At the r2SCAN level, Ba2CuIrO6 (I4/m) shows a m_e* (∥ ab) of 1.2 m_e and an electron effective mass along c of 13 m_e. At the r2SCAN+rVV10 level, Rb5P4 (C2/m) shows an effective electron mass at 10° to the c direction of 1.2 m_e, an electron m* (∥ b) of 1.6 m_e and a conduction-band effective mass 10° off the bc-plane normal of 4.1 m_e. According to r2SCAN+U+rVV10, MgMnBr4 (P2/m) has an electron m* (∥ b) of 0.68 m_e. At the r2SCAN level, K2CaH3F (Immm) shows an electron mass parallel to the a-axis of 0.47 m_e, an electron m* (∥ b) of 1.0 m_e and an electron effective mass along c of 2.9 m_e. According to r2SCAN, wurtzite-stannite Cu2MnSiS4 has an electron mass parallel to the a-axis of 2.4 m_e, an electron effective mass along c of 2.6 m_e and an electron m* (∥ b) of 21 m_e. At the r2SCAN level, Zr3WN6 (Cmc21) shows an electron effective mass along c of 0.81 m_e, an electron mass parallel to the a-axis of 0.91 m_e and an electron m* (∥ b) of 2.1 m_e. According to r2SCAN, K2Zn(SeO3)2 (R-3m) has a m_e* (∥ ab) of 0.62 m_e and an electron effective mass along c of 2.6 m_e. According to r2SCAN+U, CaMnO2 (Pmmn) has an electron mass parallel to the a-axis of 0.37 m_e, an electron effective mass along c of 0.39 m_e and an electron m* (∥ b) of 0.41 m_e. According to r2SCAN+rVV10, Na2Al2Te3S (C2) has a conduction-band effective mass 8° off the bc-plane normal of 0.23 m_e, an effective electron mass at 8° to the c direction of 0.31 m_e and an electron m* (∥ b) of 0.43 m_e. At the r2SCAN level, SmPS4 (I41/acd) shows a m_e* (∥ ab) of 2.2 m_e and an electron effective mass along c of 1.6 m_e. According to r2SCAN+rVV10, SrZnPBr (R-3m) has a m_e* (∥ ab) of 0.14 m_e. At the r2SCAN level, Ca5MnP4 (Cm) shows an electron m* (∥ b) of 0.84 m_e, a conduction-band effective mass at 11° from [101] of 2.9 m_e and a conduction-band effective mass at 32° from [10−1] of 7.7 m_e. According to r2SCAN+rVV10, Bi2MgSe4 (R-3m) has a m_e* (∥ ab) of 0.15 m_e and an electron effective mass along c of 0.90 m_e. At the r2SCAN level, Ca7TaSi2N9 (P21/m) shows an electron m* (∥ b) of 0.36 m_e, a conduction-band effective mass at 5° from [10−1] of 0.85 m_e and a conduction-band effective mass at 17° from [101] of 2.6 m_e. At the r2SCAN level, Sr6CdSn(BO3)6 (R-3) shows a m_e* (∥ ab) of 0.63 m_e and an electron effective mass along c of 0.54 m_e. At the r2SCAN+rVV10 level, In(O2)F4 (C2/m) shows a conduction-band effective mass at 13° from [101] of 4.4 m_e, a m_e* (22° from [100]) of 13 m_e and an electron m* (∥ b) of 14 m_e. At the r2SCAN+U level, RbBiCoF6 (P3) shows a m_e* (∥ ab) of 5.8 m_e and an electron effective mass along c of 28 m_e. According to r2SCAN+rVV10, TlAcI4 (C2/m) has an electron m* (∥ b) of 0.41 m_e, an electron mass parallel to the a-axis of 0.84 m_e and an electron effective mass perpendicular to the ab plane of 28 m_e. At the r2SCAN+rVV10 level, GaTeSe2 (Pm) shows an electron m* (∥ b) of 0.28 m_e, an electron effective mass along c of 0.35 m_e and an electron effective mass m* parallel to the reciprocal axis a* of 1.0 m_e. At the r2SCAN+rVV10 level, KAgUS3 (Cmcm) shows an electron effective mass along c of 1.2 m_e and an electron mass parallel to the a-axis of 4.4 m_e. According to r2SCAN, Ac2SeSF2 (P-3m1) has a m_e* (∥ ab) of 0.42 m_e and an electron effective mass along c of 0.39 m_e. According to r2SCAN, K3Co2H9 (P63/mmc) has a m_e* (∥ ab) of 2.5 m_e and an electron effective mass along c of 1.1 m_e. According to r2SCAN+U, RbCeSn2Cl8 (C2/m) has an electron m* (∥ b) of 22 m_e. At the r2SCAN level, Cd4OF6 (P42/nmc) shows a m_e* (∥ ab) of 0.37 m_e and an electron effective mass along c of 0.39 m_e. At the r2SCAN+rVV10 level, C21H16NOP (P-1) shows a m_e* (3° from [100]) of 12 m_e and an electron effective mass at 6° from the b axis of 44 m_e. According to r2SCAN+rVV10, C11H16ClN5O2 (Cc) has an electron effective mass along c of 5.4 m_e. At the r2SCAN+rVV10 level, C36H16F10O2 (P-1) shows a conduction-band effective mass 30° off the bc-plane normal of 0.43 m_e, a conduction-band effective mass at 14° from [1−1−1] of 4.2 m_e and a conduction-band effective mass at 23° from [01−1] of 35 m_e. According to r2SCAN+U, RaLaCoIrO6 (P1) has a conduction-band effective mass at 7° from [110] of 1.5 m_e and an electron effective mass at 20° from the normal to the ab plane of 3.8 m_e. At the r2SCAN level, La2GaSbO7 (Imma) shows an electron mass parallel to the a-axis of 0.36 m_e, an electron effective mass along c of 0.38 m_e and an electron m* (∥ b) of 0.39 m_e. According to r2SCAN+rVV10, FrAlSe2 (C2/c) has an electron effective mass at 8° from the normal to the ab plane of 0.22 m_e, a m_e* (8° from [100]) of 0.26 m_e and an electron m* (∥ b) of 0.29 m_e. According to r2SCAN+rVV10, CsAlP2Se6S (C2) has a conduction-band effective mass 16° off the bc-plane normal of 0.33 m_e, an electron m* (∥ b) of 1.1 m_e and an effective electron mass at 16° to the c direction of 3.2 m_e. According to r2SCAN+rVV10, C7H10ClN3O3S (P-1) has a conduction-band effective mass 2° off the bc-plane normal of 6.2 m_e and an electron effective mass at 2° from the b axis of 14 m_e.